{"compound": "Pt2Sn3", "space_group": "R-3c", "method": "HSE06", "density of states within about 0.4 eV of the Fermi level [states/eV per atom]": 0.330}